First-principles data

## reaction Ru(acac)3* → Ru(acac)2* + acac* on Ru(0001) precovered with 3.8 NH per nm², 1.59 nm² cell, acac: acetylacetonate
rev-vdW-DF2 results
remark: this method missed its lab check on clean surfaces' barriers; the barrier may be too high, as the path starts above the reactants' lowest state; any barrier to entering the layer is left out; DFT didn't follow the whole path
apparent activation barrier, referenced to the gas-phase reactant: -1.70 eV

## reaction Rh(acac)3* → Rh(CH3C(O)CHC(CH2)O)(acac)2* + H* on Rh(111) precovered with 5.7 CO per nm², 1.57 nm² cell, acac: acetylacetonate
optB88-vdW//rev-vdW-DF2 results
remark: the same calculation in rev-vdW-DF2 missed its lab check on clean surfaces' barriers; any barrier to entering the layer is left out
apparent activation barrier, referenced to the gas-phase reactant: -2.24 eV

## the reaction Si3H8* → SiH3SiHSiH3* + H* on Ni-terminated δ-Ni2Si(100) (axes b < a < c)
RPBE//rev-vdW-DF2 results
remark: the barrier may be too low, as DFT didn't follow the whole path; it probably has a faster way to split
apparent activation barrier, referenced to the gas-phase reactant: -1.93 eV

## reaction Mo((CH3)3CN)2(N(CH3)2)2* → Mo(CH3C(CH2)(CH3)N)((CH3)3CN)(N(CH3)2)2* + H* on Mo(110) precovered with 11.4 Si per nm², supercell area of 1.75 nm²
rev-vdW-DF2 results
remark: this method missed its lab check on clean surfaces' barriers
apparent activation barrier, referenced to the gas-phase reactant: -1.14 eV
change in transition-state energy from the clean surface, with both energies relative to the gas: 2.77 eV

## reaction Ir(MeCp)(chd)* → Ir(cyclo[C(CH2)CHCHCHCH])(chd)* + H* on Ir(111), chd: 1,3-cyclohexadiene
RPBE//rev-vdW-DF2 results
apparent activation barrier, referenced to the gas-phase reactant: 1.11 eV

## conversion of BH$_2$N(C(CH$_3$)(NCH(CH$_3$)$_2$))(CH(CH$_3$)$_2$) adsorbed on Co(0001) into surface-bound BHN(C(CH$_3$)(NCH(CH$_3$)$_2$))(CH(CH$_3$)$_2$) and one hydrogen adatom
RPBE//rev-vdW-DF2 results
apparent activation barrier, referenced to the gas-phase reactant: 0.99 eV

## the reaction Co(EtCp)2* → Co(cyclo[C(CHCH3)CHCHCHCH])(EtCp)* + H* on Al/Co-terminated CoAl(110)
RPBE//rev-vdW-DF2 results
apparent activation barrier, referenced to the gas-phase reactant: 0.89 eV

## the reaction AlH2(acac)* → AlH(acac)* + H* on Al-terminated θ-CuAl2(001), acac: acetylacetonate
RPBE//rev-vdW-DF2 results
apparent activation barrier, referenced to the gas-phase reactant: -0.02 eV